Calculated properties

A surface Mo atom (bonded to H, 2 O and 10 Mo; 1.1 Å below the adsorbate-free surface's top heavy atom) beside reacted SiH2(NEt2)2 (split into C8H21N2Si (on O) and H (on Mo)) on Mo(110)-(2×1)-O (θ = 1/2, 3-fold hollow sites) (adsorbate coverage of 0.55 per nm²) was studied in r²SCAN ΔSCF on r²SCAN+rVV10 geometries (remark: its lab check passed, but had no case like this; other products may be lower), where its Mo 3d5/2 core-level binding energy relative to E<sub>F</sub> (calibrated against one experimental peak) equals 228.17 eV, its molybdenum 3d5/2 core-electron binding energy shift (ΔCEBE) from the same level in the substrate equals 0.27 eV, its Mo 3d5/2 core-level shift excluding final-state screening, relative to the same line of the substrate equals 0.39 eV and its relaxation contribution to the Mo 3d5/2 chemical shift with respect to the substrate peak equals -0.12 eV.